Formula & Symmetry & Case & observed & Functional & Result \\
\hline
trigonal Lu$_{2}$CAt$_{2}$ & No. 164 & - & - & r²SCAN+D3(BJ) & lattice constant a 3.819 Å; lattice constant c 10.57 Å; density 9.728 g/cm³; mean distance to the nearest neighbour 2.770 Å; mean distance from Lu to its 3 nearest neighbours 2.532 Å \\
1T-HfSe$_{2}$ & No. 164 & Sb on the Hf site (Sb$_{Hf}$), 1 of 9 replaced & - & r²SCAN+D3(BJ) & lattice constant a 3.775 Å; lattice constant c 6.185 Å; mean distance from the doped site to its 6 nearest neighbours 2.738 Å; change in volume per atom 0.897 % \\
alpha-BiI & - & - & - & r²SCAN+D3(BJ) & lattice constant a 14.69 Å; lattice constant b 4.377 Å; lattice constant c 20.28 Å; β of the conventional cell 93.31 ° \\
hexagonal Nb$_{4}$AlSiC$_{2}$ & No. 187 & - & - & r2SCAN meta-GGA & lattice constant a 3.164 Å; lattice constant c 13.14 Å; density 6.569 g/cm³; mean distance to the nearest neighbour 2.335 Å; shortest distance between two atoms 2.187 Å \\
GaAl4N2P3 & I-4m2 & Pb substituting for Al (site 1 of 2), 1 in 20 & - & r2SCAN meta-GGA & lattice constant a 3.595 Å; lattice constant c 24.90 Å; mean distance from the doped site to its 2 nearest neighbours 2.465 Å; change in volume per atom 2.091 % \\
In2STe2 & Fdd2 & - & - & HSE06 hybrid DFT & lattice constant a 11.16 Å; lattice constant b 11.16 Å; lattice constant c 13.26 Å \\
triclinic In$_{5}$GaN$_{4}$As$_{2}$ & No. 1 & Ge on the As site (Ge$_{As}$) (next to 1 Ga and 3 In), 1 of 4 replaced & - & r2SCAN meta-GGA & lattice constant a 3.628 Å; lattice constant b 6.174 Å; lattice constant c 10.04 Å; mean distance from the doped site to its 4 nearest neighbours 2.512 Å; change in volume per atom -0.291 % \\
In4Ga2P5As & Cm & S substituting for P (site 2 of 5), 1 in 15 & - & r2SCAN meta-GGA & lattice constant a 13.50 Å; lattice constant b 4.133 Å; lattice constant c 11.56 Å; mean distance from the doped site to its 4 nearest neighbours 2.588 Å; change in volume per atom 0.579 % \\
Ti5Te4 & I4/m & - & a = 10.164, c = 3.772 Å (tetragonal) & DFT (PBEsol) & lattice constant a 10.08 Å; lattice constant c 3.657 Å \\
RbKPdC2 & P3m1 & - & - & r2SCAN meta-GGA & lattice constant a 5.256 Å; lattice constant c 5.271 Å \\
tetragonal ScNbSi & No. 129 & - & - & r2SCAN meta-GGA & lattice constant a 3.895 Å; lattice constant c 7.349 Å; density 4.942 g/cm³; mean distance to the nearest neighbour 2.763 Å; shortest distance between two atoms 2.725 Å \\
tetragonal Fe$_{2}$GaSi & No. 123 & - & - & r2SCAN meta-GGA & lattice constant a 2.771 Å; lattice constant c 5.665 Å \\
CaV2O5 & P21/m & Hf substituting for Ca, 1 in 4 & - & r2SCAN meta-GGA & lattice constant a 4.841 Å; lattice constant b 3.541 Å; lattice constant c 11.33 Å; mean distance from the doped site to its 8 nearest neighbours 2.242 Å; change in volume per atom -2.499 % \\
orthorhombic NbReS$_{2}$Te$_{2}$ & No. 44 & - & - & r2SCAN meta-GGA & lattice constant a 7.064 Å; lattice constant b 7.620 Å; lattice constant c 10.36 Å \\
monoclinic Sc$_{2}$Ir$_{3}$Rh$_{3}$B$_{4}$ & No. 10 & Fe on the Rh site (Fe$_{Rh}$) (site 1 of 3), 1 of 6 replaced & - & DFT (PBEsol) & lattice constant a 5.405 Å; lattice constant b 2.907 Å; lattice constant c 9.420 Å; mean distance from the doped site to its 4 nearest neighbours 2.035 Å; change in volume per atom -1.693 % \\
B20 RuSi & - & Pt on the Si site (Pt$_{Si}$), 1 of 16 replaced & - & r2SCAN meta-GGA & lattice constant a 4.726 Å; mean distance from the doped site to its 13 nearest neighbours 2.732 Å; change in volume per atom 1.107 % \\
intermetallic SrLaNi10 & Pmmm, orthorhombic & Co_Ni (site 3 of 5), 1 out of 20 & - & DFT (PBEsol) & lattice constant a 3.890 Å; lattice constant b 4.955 Å; lattice constant c 8.570 Å; mean distance from the doped site to its 6 nearest neighbours 2.408 Å; change in volume per atom 0.136 % \\
tetragonal ZrNbSi$_{2}$As$_{2}$ & No. 99 & - & - & r2SCAN meta-GGA & lattice constant a 3.551 Å; lattice constant c 8.146 Å \\
Y5Si3 & P63/mcm & Na substituting for Si, 1 in 12 & - & r2SCAN meta-GGA & lattice constant a 8.511 Å; lattice constant c 6.393 Å; mean distance from the doped site to its 11 nearest neighbours 3.300 Å; change in volume per atom 1.618 % \\
monoclinic HfGe$_{3}$Si$_{2}$N$_{8}$ & No. 12 & - & - & r2SCAN meta-GGA & lattice constant a 10.03 Å; lattice constant b 5.812 Å; lattice constant c 5.844 Å \\
Li2CaBr4 & C2/m & Te substituting for Br (3-fold site), 1 in 20 & - & HSE06 hybrid DFT & lattice constant a 14.07 Å; lattice constant b 4.336 Å; lattice constant c 7.135 Å; mean distance from the doped site to its nearest neighbour 2.695 Å; change in volume per atom 2.377 % \\
geikielite (MgTiO$_{3}$) & - & Ta on the Mg site (Ta$_{Mg}$), 1 of 14 replaced & - & r2SCAN meta-GGA & lattice constant a 5.070 Å; lattice constant c 13.93 Å; mean distance from the doped site to its 6 nearest neighbours 2.005 Å; change in volume per atom 0.971 % \\
In4Ga3P6As & R3m & Si substituting for P (site 1 of 6), 1 in 18 & - & r2SCAN meta-GGA & lattice constant a 4.054 Å; lattice constant c 70.17 Å; mean distance from the doped site to its 4 nearest neighbours 2.464 Å; change in volume per atom 0.206 % \\
MgMoF6 & R-3 & In substituting for Mo, 1 in 4 & - & DFT (PBEsol) & lattice constant a 5.587 Å; lattice constant c 13.71 Å; mean distance from the doped site to its 6 nearest neighbours 2.069 Å; change in volume per atom 1.959 % \\